DFT results

Task: estimate the DFT-LDA result for IrP₄ (space group Immm, #71) (remark: doubtful: it includes the strain energy of another functional's geometry).
Answer: formation energy 0.03 eV per atom

Task: estimate the GGA-PBEsol result for CdHgTe₂ (space group P4̄m2, #115) ((100) biaxial strain, ε_∥ = +2%, ε_⊥ = 0).
Answer: lowest optical phonon at the zone centre (negative if imaginary) 26.59 cm⁻¹

Q: What does GGA-PBEsol give for Ir₃Ru₂PtSi₃ (space group Amm2, #38)?
A: The formation energy is -0.37 eV per atom.

Q: What does GGA-PBE give for VSnSe₄ (space group P3m1, #156)?
A: The magnetic moment is 0.19 μB per atom.

Task: estimate the WC result for SrPbNb₂O₆ (space group P4/mmm, #123) (+2% uniaxial deformation along [001]).
Answer: density of states within about 0.2 eV of the Fermi level 0.328 states/eV per atom

Task: estimate the GGA-PBEsol result for LuTiNbAl (space group Pmm2, #25) (at the lattice parameters of LuHfNbAl).
Answer: calculated band gap 0.00 eV

Q: What does GGA-PBE give for HfZrTiSiO₈ (space group P2, #3) (biaxially strained by +1% in the (100) plane) (remark: doubtful)?
A: The hole mass (harmonic mean over directions) is 2.888 m_e.

Task: estimate the DFT-LDA result for corundum-type indium sesquioxide (remark: doubtful: it includes the strain energy of another functional's geometry).
Answer: formation energy -1.86 eV per atom
When it is measured, the formation enthalpy is -925.92 kJ/mol (α, 298 K).

Q: What does HSE06@PBE give for KLaC₂O₆ (space group Cm, #8) (biaxially strained by -1.5% in the (001) plane) (remark: doubtful)?
A: The calculated band gap is 7.40 eV.

Task: estimate the DFT-LDA result for TeSe₃ (space group P4/mmm, #123) (+0.8% uniaxial deformation along [001]) (remark: doubtful).
Answer: energy relative to the unstrained cell 0.366 meV/atom

Task: estimate the MACE-MPA-0+D3(BJ) (machine-learned potential) result for Lu₂GaInO₆ (space group P6̄m2, #187).
Answer: formation energy -2.91 eV per atom

Task: estimate the GGA-PBE result for BaSrHfZrO₆ (space group P4₂/mmc, #131) (remark: doubtful: it includes the strain energy of another functional's geometry).
Answer: energy relative to the F-43m order 0.304 meV/atom

Q: What does r²SCAN give for a free-standing 2D crystal of VSSe (biaxially strained in plane by +1%) (remark: doubtful)?
A: The electron affinity is 5.76 eV.

Q: What does SCAN give for CoPt₂RuSi₄ (space group Pm, #6)?
A: The density of states within about 0.2 eV of the Fermi level is 0.172 states/eV per atom, the spin polarisation near the Fermi level is 21.65 % and the largest spin moment on one atom is 0.273 μB.

Q: What does optB88-vdW give for Hf₄VC₅ (space group R3̄m, #166) (at the lattice parameters of Ta₄VC₅)?
A: The density of states within about 0.2 eV of the Fermi level is 0.270 states/eV per atom.

Q: What does SevenNet-l3i5 (machine-learned potential) give for NbCo2Al (space group P4/mmm) (remark: without LO-TO splitting)?
A: The highest zone-center phonon is 298 cm⁻¹.